triclinic In4Sn3O12 (P-1) | HSE06 | magnetic moment: 0.00 μB per atom
orthorhombic Y2HfCu4Ge4 (Immm) | r²SCAN | magnetic moment: 0.00 μB per atom
spinel zinc cobaltite | r²SCAN | magnetic moment: 0.00 μB per atom
trigonal SrCu2GeSe4 (P3_121) | r²SCAN | magnetic moment: 0.00 μB per atom
SmCuO2 (R-3m) | r²SCAN (remark: 4f moments left out) | magnetic moment: 0.00 μB per atom
triclinic AuHf12Sn3O32 (P1) | r²SCAN (remark: the magnetic order is undecided) | magnetic moment: 0.02 μB per atom
orthorhombic TlHo3Te2 (Immm) | r2SCAN+rVV10 (remark: 4f moments left out) | magnetic moment: 0.00 μB per atom
orthorhombic CaZn2O3 (Immm) | r²SCAN | magnetic moment: 0.00 μB per atom